According to AM05, SrCaNI (P-3m1) (biaxial ε<sub>∥</sub> = -1.5%, (0001) plane) has an energy relative to the unstrained cell of 4.163 meV/atom and a mean in-plane stress, positive in tension of -1.877 GPa.
According to DFT (r2SCAN), ordered Ga<sub>0.75</sub>Al<sub>0.25</sub>P (P-4m2) (biaxial ε<sub>∥</sub> = +1.5%, (001) plane) has an energy relative to the unstrained cell of 4.040 meV/atom and a mean in-plane stress, positive in tension of 2.164 GPa.
According to PET-OMat-S (machine-learned potential), D019 Fe<sub>3</sub>Sn (P6<sub>3</sub>/mmc) (uniaxial strain ε = -1% along [1-100]) has an energy relative to the unstrained cell of 0.650 meV/atom and a uniaxial stress, positive in tension of -1.486 GPa.
According to SCAN+rVV10, laitakarite (Bi<sub>4</sub>Se<sub>3</sub>) (under uniaxial strain of -4.5% in the [1-100] direction, other dimensions fixed) has an energy relative to the unstrained cell of 16.96 meV/atom and a uniaxial stress, positive in tension of -4.022 GPa.
According to MACE-MPA-0 (machine-learned potential), TaPt2 (Cmcm) (+1.5% uniaxial strain along [100]) has an energy relative to the unstrained cell of 3.936 meV/atom and a uniaxial stress, positive in tension of 5.091 GPa.
According to PET-OMAD-S (machine-learned potential), Si<sub>5</sub>C<sub>3</sub>Ge<sub>2</sub> (I-4m2) (biaxial ε<sub>∥</sub> = -1.6%, (001) plane) has an energy relative to the unstrained cell of 2.882 meV/atom and a mean in-plane stress, positive in tension of -2.021 GPa.
According to r²SCAN+SOC, ZnIn<sub>4</sub>N<sub>4</sub>S (R3m) (biaxial ε<sub>∥</sub> = -2%, (0001) plane) has an energy relative to the unstrained cell of 10.76 meV/atom and a mean in-plane stress, positive in tension of -5.407 GPa.
At the DFT-PBEsol level, InGa3PSb3 (P3m1) (+2% uniaxial strain along [0001]) shows an energy relative to the unstrained cell of 3.463 meV/atom and a uniaxial stress, positive in tension of 2.029 GPa.
According to DFT-PBEsol, antiperovskite Sr<sub>3</sub>PbO (Pm-3m) (biaxial ε<sub>∥</sub> = -1%, (110) plane) has an energy relative to the unstrained cell of 1.846 meV/atom and a mean in-plane stress, positive in tension of -1.131 GPa.
At the vdW-DF-cx level, Hf<sub>2</sub>CN<sub>4</sub> (P-3m1) (uniaxial strain ε = -1% along [0001]) shows an energy relative to the unstrained cell of 1.090 meV/atom and a uniaxial stress, positive in tension of -2.743 GPa.
According to DFT-PBEsol, Li<sub>2</sub>InGaSe<sub>4</sub> (I-4) (uniaxial strain ε = +3% along [001]) has an energy relative to the unstrained cell of 1.700 meV/atom and a uniaxial stress, positive in tension of 0.785 GPa.
According to PET-OMat-S+D3(BJ) (machine-learned potential), Cd<sub>2</sub>Zn<sub>3</sub>S<sub>2</sub>Te<sub>3</sub> (R3m) (biaxial ε<sub>∥</sub> = +2.4%, (0001) plane) has an energy relative to the unstrained cell of 8.884 meV/atom and a mean in-plane stress, positive in tension of 2.108 GPa.